Relaxed structures from a DFT study of Si on Hf's site near the interface of amorphous HfO2 on amorphous In3GaZn2O8

They can include metastable forms and reference structures, such as a clean host or a free molecule. Learned potentials proposed many of the starting structures, and made any amorphous part.

A periodic cell (Ga10Hf39In30O160SiZn20, charge +2), relaxed in HSE06:
260
Lattice="11 0 0 0 11 0 0 0 26.6804" pbc="T T T"
O 4.397 5.8 0.315
In 1.738 9.254 0.268
O 5.094 0.015 0.483
Ga 0.826 4.088 0.743
O 3.505 8.307 0.699
In 9.628 1.832 0.94
O 10.505 5.405 0.904
Zn 5.106 1.869 1.091
O 0.42 7.787 1.094
O 7.06 5.299 1.399
Zn 6.905 7.382 1.411
O 8.857 7.366 1.543
O 7.432 9.712 1.468
In 9.617 9.41 1.778
In 1.919 0.946 1.918
O 0.624 2.596 1.908
O 1.955 5.086 1.935
In 4.879 9.531 1.947
O 0.712 10.216 1.889
In 3.674 6.544 2.083
In 8.913 5.262 2.345
Zn 7.235 0.408 2.382
O 3.588 2.144 2.425
Zn 5.947 4.131 2.407
Ga 0.746 6.472 2.389
O 9.255 0.417 2.471
O 6.463 2.282 2.512
O 5.394 7.633 2.749
O 9.191 3.203 2.76
O 3.127 10.413 2.906
Zn 3.036 3.83 3.214
O 2.131 7.373 3.252
O 4.62 5.044 3.415
O 10.5 5.986 3.636
O 5.762 10.694 3.577
In 1.541 9.262 3.684
Zn 4.208 0.851 3.849
O 10.261 9.091 3.875
Zn 7.784 2.47 3.97
In 0.029 3.303 3.988
O 7.903 5.6 4.238
O 0.672 1.229 4.312
In 9.934 0.099 4.516
In 5.762 6.564 4.643
In 9.23 7.378 4.64
O 1.873 3.967 4.715
O 8.002 0.673 4.911
O 7.279 8.075 4.862
In 6.633 9.908 5.325
O 3.479 1.221 5.549
O 9.802 3.632 5.613
O 7.063 3.082 5.701
O 3.816 6.871 5.683
O 1.85 9.323 5.754
Ga 8.091 4.639 5.855
In 1.543 0.928 6.234
In 2.623 5.195 6.193
O 6.326 5.512 6.343
O 4.772 9.616 6.389
O 9.899 7.819 6.545
Ga 3.328 8.422 6.533
O 10.634 10.931 6.536
Ga 4.299 0.323 6.94
In 7.652 1.406 6.917
Zn 5.514 3.562 6.916
Zn 0.296 9.073 6.974
O 7.526 10.335 7.177
O 5.594 1.515 7.412
O 3.838 4.239 7.529
O 8.814 5.189 7.497
O 1.028 5.381 7.457
In 10.605 3.846 7.615
O 0.881 2.104 7.902
Ga 9.169 6.925 7.926
O 2.793 0.135 7.966
O 9.124 2.234 8.053
Zn 6.252 6.04 8.147
O 2.718 8.018 8.243
In 10.332 0.515 8.575
O 7.556 7.474 8.748
O 6.295 4.084 8.832
Zn 1.484 6.552 8.949
O 0.419 9.657 8.889
In 7.149 9.572 9.037
Zn 2.238 1.734 9.23
O 10.453 6.937 9.27
Zn 5.476 1.305 9.424
In 4.258 4.409 9.597
In 2.514 9.65 9.581
O 5.321 10.353 9.629
In 8.051 3.398 9.695
O 7.327 1.402 9.761
O 10.098 4.145 9.773
O 5.185 6.42 9.806
O 3.969 2.365 9.884
O 9.028 10.004 9.854
O 2.594 5.587 10.346
Ga 10.501 8.694 10.316
O 10.46 1.09 10.553
O 2.228 0.378 10.718
Ga 9.768 5.809 10.683
In 6.933 6.952 10.907
O 1.269 8.042 10.9
O 7.984 5.196 11.101
In 8.502 0.665 11.239
In 3.695 7.136 11.211
O 9.207 7.533 11.319
O 1.733 2.95 11.405
O 6.86 8.993 11.373
O 3.692 9.128 11.352
Ga 5.284 10.052 11.546
In 10.714 2.903 11.56
O 8.645 2.722 11.816
Zn 0.723 0.193 11.905
In 3.5 1.787 11.908
O 4.138 3.991 12.089
O 10.74 5.14 12.143
O 5.41 0.853 12.242
In 2.143 4.731 12.321
O 10.637 9.556 12.294
O 5.45 6.696 12.513
In 8.651 8.914 12.772
Zn 8.105 4.187 12.889
In 1.041 8.103 13.003
O 8.065 10.933 13.115
O 10.948 1.424 13.235
Ga 5.099 5.024 13.213
O 2.693 6.63 13.175
O 2.629 0.732 13.516
O 5.226 9.75 13.578
Si 10.769 5.302 13.813
O 6.543 4.172 13.888
Zn 5.83 7.934 14.03
O 1.038 4.357 14.091
O 7.732 7.757 14.127
Hf 6.209 0.459 14.223
O 10.817 6.868 14.157
Zn 3.414 10.085 14.329
O 9.387 4.658 14.435
Zn 9.554 0.647 14.552
O 2.11 8.636 14.772
Hf 1.221 1.33 14.897
O 4.345 5.243 14.897
O 5.23 2.04 15.119
Hf 3.099 6.819 15.362
O 0.198 10.634 15.373
O 7.846 0.506 15.512
Zn 8.241 6.786 15.633
O 10.471 2.193 15.658
O 4.777 7.924 15.688
Hf 5.844 4.004 15.835
O 5.394 10.7 15.98
O 2.436 2.469 16.061
O 2.73 10.965 16.098
O 7.593 3.009 16.396
Hf 9.514 3.723 16.366
O 6.757 5.675 16.431
O 1.976 5.611 16.473
Hf 4.179 1.308 16.748
Hf 1.286 9.626 16.748
O 9.577 5.914 16.924
O 7.557 8.11 17.049
Hf 5.704 9.06 17.161
O 4.491 3.573 17.294
Hf 7.788 1.133 17.391
O 2.455 7.968 17.389
O 10.745 8.292 17.402
O 0.188 4.174 17.579
Hf 2.155 3.586 17.701
O 9.41 10.842 17.742
O 8.852 5.11 17.897
Hf 0.81 6.52 17.89
O 5.872 1.41 18.133
O 9.283 2.329 18.204
Hf 8.99 8.923 18.343
Hf 6.915 6.27 18.354
O 5.264 7.511 18.457
O 4.401 10.011 18.478
O 7.122 10.177 18.454
O 1.249 10.727 18.457
O 3.318 1.992 18.582
O 2.196 5.173 18.991
O 0.926 2.259 19.07
Hf 10.518 0.687 19.221
O 6.079 4.785 19.192
Hf 5.182 3.039 19.404
Hf 3.556 8.269 19.438
Hf 10.265 3.762 19.47
O 8.328 7.293 19.475
O 10.723 5.894 19.573
O 1.46 7.735 19.747
Hf 2.47 0.8 20.042
O 10.012 9.552 19.982
Hf 5.877 10.792 20.028
O 6.804 2.401 20.396
O 8.663 4.549 20.493
O 4.475 1.139 20.649
O 9.841 2.037 20.677
O 2.668 9.794 20.712
Hf 1.544 5.832 20.801
O 3.622 6.717 20.761
O 5.047 9.141 20.869
O 0.62 0.267 20.986
O 4.331 3.774 21.128
Hf 9.287 6.359 21.121
O 0.46 4.048 21.152
Hf 0.67 9.152 21.209
O 7.309 10.662 21.359
O 2.288 1.997 21.707
Hf 7.537 3.484 21.873
O 0.09 7.024 21.913
Hf 0.294 2.162 22.131
O 8.056 7.639 22.079
O 6.454 5.223 22.316
Hf 4.438 5.545 22.267
Hf 4.151 2.206 22.638
O 2.299 5.67 22.64
Hf 3.903 9.175 22.593
Hf 8.21 9.554 22.653
O 1.968 8.602 22.801
O 10.232 9.452 22.783
O 8.883 5.337 22.967
O 4.202 0.083 23.074
O 6.229 2.387 23.146
O 8.932 2.637 23.196
O 4.857 7.425 23.263
O 4.083 4.077 23.642
O 0.604 0.704 23.724
O 0.444 3.274 23.843
Hf 7.286 6.603 23.767
Hf 1.365 6.937 23.885
O 8.632 10.946 24.212
O 7.309 8.665 24.253
O 3.219 1.86 24.541
Hf 9.724 4.254 24.526
Hf 7.55 1.727 24.6
Hf 10.51 10.28 24.701
O 3.778 9.235 24.813
O 6.145 0.236 24.887
O 10.951 5.937 24.907
O 5.778 5.826 24.96
O 2.83 6.37 25.089
Hf 4.143 0.154 25.236
O 0.602 8.546 25.237
Hf 1.183 1.928 25.271
O 8.027 3.533 25.398
O 8.46 6.223 25.405
Hf 3.857 4.37 25.614
Hf 4.536 7.431 25.579
Hf 7.293 9.952 26.079
O 10.867 0.589 26.197
O 10.582 3.143 26.202
O 9.297 9.176 26.206
O 2.168 3.538 26.274
Zn 6.764 4.689 26.276
O 5.263 3.211 26.41
Hf 10.023 7.129 26.365
O 2.405 0.313 26.493
O 7.971 1 26.564
O 6.081 8.323 26.553

A periodic cell (Ga10Hf39In30O160SiZn20), relaxed in HSE06:
260
Lattice="11 0 0 0 11 0 0 0 26.6804" pbc="T T T"
O 4.394 5.85 0.302
In 1.754 9.265 0.259
O 5.06 0.076 0.557
O 3.531 8.332 0.715
Ga 0.828 4.094 0.76
In 9.639 1.847 0.936
O 10.533 5.422 0.952
Zn 5.055 1.919 1.142
O 0.47 7.784 1.112
O 7.072 5.348 1.393
Zn 6.938 7.441 1.396
O 7.428 9.697 1.442
O 8.894 7.39 1.576
In 9.626 9.424 1.782
O 0.614 2.614 1.93
O 0.711 10.217 1.899
In 1.902 0.958 1.951
O 1.982 5.088 1.952
In 4.869 9.557 1.978
In 3.691 6.566 2.091
Zn 7.223 0.437 2.281
Zn 5.955 4.158 2.356
In 8.914 5.288 2.358
Ga 0.763 6.466 2.41
O 9.242 0.43 2.471
O 3.563 2.168 2.472
O 6.469 2.309 2.51
O 5.413 7.657 2.745
O 9.185 3.227 2.786
O 3.12 10.427 2.942
Zn 3.044 3.862 3.265
O 2.148 7.376 3.271
O 4.644 5.061 3.404
O 5.782 10.733 3.56
O 10.518 5.987 3.664
In 1.53 9.26 3.687
Zn 4.213 0.863 3.87
O 10.257 9.111 3.889
Zn 7.766 2.463 3.98
In 0.022 3.354 4.013
O 0.667 1.264 4.3
O 7.919 5.623 4.261
In 9.929 0.127 4.517
In 5.776 6.572 4.654
In 9.236 7.394 4.658
O 1.873 4 4.758
O 8.007 0.694 4.942
O 7.279 8.097 4.862
In 6.638 9.937 5.315
O 3.486 1.268 5.556
O 7.076 3.09 5.717
O 9.823 3.667 5.657
O 3.826 6.883 5.681
O 1.834 9.321 5.746
Ga 8.107 4.644 5.875
In 1.533 0.991 6.22
In 2.619 5.228 6.254
O 4.752 9.657 6.335
O 6.329 5.508 6.352
Ga 3.329 8.444 6.517
O 10.628 10.987 6.535
O 9.895 7.847 6.56
Ga 4.304 0.348 6.948
Zn 5.518 3.581 6.936
In 7.641 1.424 6.962
Zn 0.283 9.121 6.973
O 7.459 10.361 7.188
O 5.576 1.557 7.433
O 8.808 5.223 7.518
O 1.02 5.448 7.5
O 3.844 4.253 7.559
In 10.602 3.909 7.684
O 2.756 0.172 7.909
O 0.88 2.164 7.896
Ga 9.14 6.97 7.948
O 9.111 2.282 8.092
Zn 6.309 6.019 8.169
O 2.751 8.057 8.229
In 10.335 0.564 8.602
O 7.524 7.524 8.714
O 6.315 4.048 8.861
O 0.441 9.717 8.865
Zn 1.462 6.639 9.012
In 7.053 9.638 9.063
Zn 2.275 1.732 9.156
O 10.394 6.962 9.302
Zn 5.446 1.362 9.467
In 2.534 9.706 9.548
O 5.119 10.421 9.54
In 4.272 4.428 9.643
O 9.033 10.045 9.749
O 7.311 1.312 9.77
In 8.064 3.361 9.761
O 5.246 6.402 9.805
O 3.911 2.406 9.926
O 10.14 4.165 9.866
O 2.595 5.602 10.317
Ga 10.458 8.758 10.274
O 10.455 1.176 10.575
O 2.224 0.468 10.69
Ga 9.816 5.843 10.793
O 1.237 8.008 10.751
In 7.004 7.024 10.922
O 8.017 5.213 11.112
In 3.801 7.145 11.14
O 6.727 9.078 11.168
In 8.523 0.569 11.262
O 9.109 7.604 11.305
O 3.594 9.135 11.33
Ga 5.181 10.082 11.493
In 10.638 2.955 11.708
O 8.562 2.67 11.812
Zn 0.749 0.277 11.912
In 3.462 1.845 11.986
O 1.658 2.984 11.952
O 4.098 4.059 12.03
O 10.691 9.617 12.122
O 5.349 0.841 12.248
In 2.044 4.916 12.343
O 10.826 5.235 12.285
O 5.541 6.688 12.506
In 1.166 8.172 12.821
Zn 8.055 4.194 12.864
O 2.85 6.724 13.014
In 8.937 8.781 13.03
O 8.075 10.791 13.115
Ga 5.06 5.039 13.196
O 10.85 1.382 13.289
O 2.539 0.632 13.509
O 5.153 9.686 13.52
O 6.472 4.096 13.837
O 10.434 7.315 13.759
Si 10.615 5.716 14.114
Zn 5.722 7.892 14.07
Hf 6.193 0.322 14.212
O 9.408 4.551 14.239
O 7.627 7.873 14.254
Zn 3.363 9.988 14.342
O 1.192 5.394 14.398
Zn 9.471 0.699 14.583
O 2.045 8.588 14.627
Hf 1.161 1.209 14.936
O 4.285 5.153 14.885
O 5.233 1.922 15.076
Hf 2.888 6.644 15.341
O 0.042 10.565 15.389
O 7.807 0.407 15.53
O 10.484 2.252 15.675
Zn 8.294 6.822 15.664
O 4.61 7.806 15.708
Hf 5.824 3.905 15.783
O 10.152 5.972 15.905
O 5.33 10.549 15.95
O 2.422 2.369 16.007
O 2.597 10.84 16.127
O 7.591 2.917 16.332
Hf 9.449 3.82 16.319
O 6.882 5.528 16.355
Hf 4.136 1.172 16.686
Hf 1.08 9.545 16.771
O 2.213 5.386 16.872
O 1.916 7.719 16.941
O 7.552 7.941 17.145
O 4.483 3.413 17.242
Hf 5.656 8.864 17.167
Hf 7.769 1.088 17.393
Hf 0.428 6.338 17.516
O 10.485 8.229 17.468
O 0.183 4.14 17.566
Hf 2.158 3.485 17.71
O 9.366 10.761 17.811
O 8.842 4.856 18.035
O 5.816 1.325 18.103
O 9.256 2.216 18.229
Hf 7.137 5.984 18.333
O 7.063 10.103 18.448
O 3.271 1.748 18.48
O 5.304 7.357 18.49
Hf 8.863 8.879 18.497
O 4.396 9.839 18.48
O 1.172 10.553 18.538
O 0.863 2.15 19.056
O 6.133 4.562 19.152
Hf 10.474 0.636 19.266
Hf 4.991 2.98 19.346
Hf 10.126 3.718 19.423
O 2.766 4.338 19.443
O 10.917 5.856 19.469
O 8.375 7.139 19.527
Hf 3.855 8.205 19.683
O 1.81 7.659 19.831
Hf 2.423 0.737 20.04
Hf 5.955 10.934 20.012
O 9.991 9.429 20.111
O 6.716 2.093 20.285
O 4.394 1.127 20.643
Hf 1.769 5.65 20.625
O 9.805 1.986 20.697
O 8.658 4.495 20.665
O 3.895 6.509 20.802
O 2.742 9.817 20.828
O 0.617 0.232 21.023
O 5.136 9.188 20.988
O 0.396 4.045 21.115
Hf 9.4 6.311 21.166
Hf 0.78 9.052 21.175
O 4.851 3.679 21.339
O 7.42 10.649 21.279
O 2.296 2.054 21.681
Hf 7.234 3.391 21.725
O 0.2 7.016 21.861
O 8.138 7.64 22.046
Hf 0.3 2.189 22.073
O 6.574 5.287 22.393
Hf 4.561 5.565 22.443
O 2.331 5.601 22.542
Hf 8.352 9.55 22.562
Hf 4.128 2.184 22.67
Hf 3.924 9.251 22.68
O 2.028 8.569 22.848
O 10.347 9.407 22.813
O 4.238 0.135 23.147
O 8.771 2.776 23.138
O 9.064 5.55 23.084
O 6.194 2.291 23.195
O 4.887 7.502 23.321
O 0.657 0.704 23.733
O 4.057 4.039 23.693
O 0.383 3.247 23.833
Hf 7.407 6.653 23.788
Hf 1.367 6.859 23.776
O 7.462 8.703 24.211
O 8.706 10.982 24.157
Hf 9.7 4.253 24.507
Hf 7.585 1.73 24.577
O 3.221 1.868 24.612
Hf 10.571 10.271 24.681
O 6.181 0.214 24.937
O 5.797 5.837 24.914
O 3.777 9.286 24.875
O 0.009 5.912 24.951
O 2.885 6.336 24.986
O 0.637 8.517 25.244
Hf 4.172 0.193 25.313
Hf 1.175 1.935 25.273
O 8.05 3.503 25.461
O 8.477 6.222 25.496
Hf 3.842 4.385 25.644
Hf 4.546 7.446 25.57
Hf 7.374 9.931 26.034
O 10.883 0.6 26.199
O 10.594 3.163 26.219
O 9.361 9.182 26.218
O 2.162 3.553 26.29
Zn 6.796 4.735 26.255
Hf 10.1 7.126 26.367
O 2.407 0.324 26.543
O 5.263 3.275 26.492
O 6.139 8.316 26.468
O 8.011 0.971 26.567

A periodic cell (Ga10Hf39In30O160SiZn20), relaxed in HSE06:
260
Lattice="11 0 0 0 11 0 0 0 26.6804" pbc="T T T"
O 4.386 5.79 0.336
In 1.726 9.248 0.268
O 5.073 0.008 0.502
Ga 0.831 4.08 0.747
O 3.489 8.297 0.718
In 9.628 1.827 0.946
O 10.514 5.403 0.926
Zn 5.091 1.862 1.098
O 0.404 7.793 1.115
O 7.051 5.296 1.42
Zn 6.904 7.382 1.418
O 7.425 9.688 1.473
O 8.854 7.357 1.574
In 9.614 9.402 1.785
In 1.911 0.944 1.941
O 0.623 2.599 1.92
O 1.955 5.074 1.949
O 0.709 10.215 1.896
In 4.869 9.521 1.957
In 3.669 6.535 2.102
Zn 7.23 0.404 2.353
O 3.584 2.142 2.438
Zn 5.941 4.122 2.418
In 8.909 5.257 2.356
Ga 0.737 6.461 2.392
O 9.249 0.41 2.474
O 6.458 2.275 2.515
O 9.188 3.197 2.766
O 5.389 7.627 2.76
O 3.126 10.409 2.921
Zn 3.038 3.824 3.244
O 2.12 7.364 3.259
O 4.62 5.036 3.429
O 5.771 10.69 3.569
O 10.504 5.969 3.651
In 1.532 9.255 3.682
Zn 4.22 0.842 3.858
O 10.256 9.091 3.876
Zn 7.781 2.453 3.973
In 0.035 3.318 3.998
O 7.905 5.603 4.242
O 0.688 1.23 4.283
In 9.94 0.104 4.52
O 1.88 3.968 4.745
In 5.763 6.563 4.66
In 9.236 7.375 4.651
O 8.007 0.669 4.919
O 7.282 8.074 4.862
In 6.643 9.91 5.327
O 3.51 1.243 5.553
O 9.812 3.629 5.621
O 7.072 3.078 5.697
O 3.819 6.88 5.675
O 1.85 9.335 5.74
Ga 8.099 4.634 5.854
In 1.557 0.949 6.208
In 2.637 5.201 6.236
O 6.324 5.495 6.347
O 4.768 9.638 6.351
O 9.916 7.856 6.535
Ga 3.333 8.44 6.521
O 10.64 10.975 6.528
In 7.655 1.411 6.935
Zn 5.528 3.573 6.944
Ga 4.33 0.335 6.956
Zn 0.301 9.117 6.976
O 7.484 10.35 7.189
O 5.599 1.549 7.439
O 8.827 5.24 7.46
O 1.03 5.43 7.463
In 10.61 3.886 7.635
O 3.853 4.242 7.562
O 2.784 0.146 7.915
O 0.908 2.144 7.87
Ga 9.177 6.972 7.924
O 9.123 2.247 8.059
Zn 6.34 6.026 8.158
O 2.746 8.057 8.228
In 10.359 0.573 8.606
O 7.569 7.532 8.707
O 6.34 4.055 8.853
O 0.451 9.721 8.865
Zn 1.49 6.616 8.977
Zn 2.312 1.72 9.126
In 7.112 9.652 9.085
O 10.448 6.975 9.263
Zn 5.485 1.382 9.476
In 4.302 4.437 9.648
In 2.526 9.695 9.571
O 5.195 10.439 9.553
O 10.124 4.14 9.745
O 7.343 1.355 9.82
In 8.091 3.373 9.759
O 5.279 6.419 9.785
O 9.07 10.08 9.789
O 3.928 2.409 9.919
O 2.622 5.628 10.303
Ga 10.495 8.763 10.294
O 10.519 1.204 10.579
O 2.244 0.481 10.685
Ga 9.88 5.832 10.719
O 1.266 8.049 10.791
In 7.053 7.026 10.894
O 8.074 5.232 11.091
In 3.838 7.156 11.132
O 6.77 9.07 11.196
In 8.587 0.634 11.294
O 9.175 7.616 11.284
O 3.645 9.147 11.319
Ga 5.225 10.094 11.491
In 10.722 3.001 11.668
O 8.644 2.723 11.838
Zn 0.791 0.285 11.948
In 3.481 1.833 11.98
O 4.141 4.105 11.973
O 1.728 2.971 12.127
O 10.922 5.155 12.07
O 10.731 9.628 12.179
O 5.36 0.855 12.26
In 2.043 4.962 12.335
O 5.589 6.695 12.476
Zn 8.2 4.277 12.881
In 1.181 8.169 12.883
O 2.886 6.793 13.026
In 8.94 8.803 12.994
Ga 5.153 5.024 13.135
O 8.076 10.807 13.105
O 10.858 1.387 13.308
O 2.529 0.561 13.5
O 5.171 9.705 13.54
O 6.565 4.098 13.798
O 10.452 7.34 13.809
Zn 5.787 7.906 14.018
Hf 6.222 0.336 14.211
O 7.679 7.872 14.243
O 9.456 4.722 14.336
O 1.223 5.463 14.357
Zn 3.392 9.979 14.395
Si 10.668 5.863 14.457
Zn 9.518 0.724 14.602
O 4.357 5.166 14.819
O 2.03 8.541 14.799
Hf 1.196 1.249 14.93
O 5.248 1.94 15.077
Hf 3.011 6.645 15.32
O 7.857 0.406 15.515
O 0.143 10.61 15.454
O 10.523 2.313 15.685
Hf 5.889 3.912 15.743
Zn 8.32 6.815 15.66
O 4.703 7.831 15.656
O 2.446 2.417 16.034
O 5.4 10.6 15.985
O 10.282 6.058 16.098
O 2.707 10.895 16.135
O 7.621 2.906 16.329
O 6.915 5.537 16.341
Hf 9.477 3.859 16.374
Hf 4.201 1.24 16.731
O 2.209 5.43 16.686
Hf 1.238 9.549 16.787
O 7.594 7.939 17.123
O 4.594 3.435 17.246
Hf 5.699 8.878 17.15
Hf 7.8 1.068 17.381
O 2.356 7.858 17.36
O 10.699 8.242 17.51
O 0.17 4.192 17.619
Hf 2.124 3.531 17.705
Hf 0.765 6.414 17.848
O 9.396 10.759 17.776
O 8.744 4.786 18.079
O 5.885 1.309 18.163
O 9.284 2.203 18.23
Hf 7.124 6.014 18.331
O 5.241 7.394 18.433
Hf 8.955 8.865 18.428
O 7.105 10.059 18.441
O 4.402 9.895 18.459
O 1.229 10.653 18.497
O 3.314 1.932 18.566
O 0.895 2.2 19.078
O 2.183 5.008 19.108
Hf 10.492 0.661 19.234
O 5.996 4.751 19.219
Hf 5.173 2.985 19.381
Hf 10.109 3.745 19.444
Hf 3.59 8.165 19.43
O 8.32 7.207 19.535
O 10.694 5.884 19.585
O 1.479 7.683 19.787
Hf 2.446 0.756 20.031
Hf 5.845 10.712 19.977
O 9.973 9.491 20.067
O 6.792 2.371 20.401
O 4.461 1.075 20.64
O 8.64 4.54 20.648
O 9.793 1.994 20.7
O 2.672 9.76 20.728
Hf 1.511 5.775 20.805
O 3.624 6.653 20.791
O 5.035 9.066 20.865
O 0.608 0.239 21.003
O 4.37 3.71 21.163
O 0.368 4.032 21.174
Hf 9.288 6.35 21.177
Hf 0.684 9.112 21.204
O 7.277 10.613 21.328
O 2.276 1.982 21.695
Hf 7.458 3.443 21.892
O 0.085 7.011 21.963
Hf 0.279 2.16 22.098
O 8.029 7.634 22.104
Hf 4.425 5.497 22.274
O 6.44 5.204 22.37
Hf 4.129 2.159 22.632
Hf 3.893 9.143 22.581
Hf 8.207 9.551 22.64
O 2.278 5.629 22.658
O 1.962 8.579 22.826
O 10.223 9.432 22.809
O 4.203 0.042 23.084
O 8.879 5.4 23.07
O 6.192 2.343 23.191
O 8.879 2.646 23.221
O 4.845 7.402 23.29
O 0.592 0.686 23.733
O 4.056 4.035 23.659
O 0.413 3.245 23.848
Hf 7.265 6.608 23.795
Hf 1.345 6.91 23.88
O 8.617 10.95 24.218
O 7.302 8.678 24.26
O 3.194 1.815 24.54
Hf 9.715 4.228 24.529
Hf 7.53 1.72 24.633
Hf 10.498 10.268 24.697
O 3.75 9.215 24.834
O 6.132 0.218 24.914
O 10.93 5.921 24.933
O 5.752 5.802 24.982
O 2.813 6.347 25.104
Hf 4.128 0.128 25.244
Hf 1.172 1.909 25.269
O 0.587 8.53 25.251
O 8.034 3.518 25.448
O 8.404 6.263 25.483
Hf 3.859 4.362 25.622
Hf 4.51 7.415 25.588
Hf 7.287 9.929 26.079
O 10.854 0.583 26.206
O 10.585 3.139 26.22
O 9.29 9.17 26.22
O 2.17 3.521 26.277
Zn 6.771 4.7 26.291
O 5.265 3.196 26.416
Hf 10.012 7.12 26.374
O 2.395 0.301 26.511
O 7.957 0.981 26.594
O 6.064 8.309 26.555
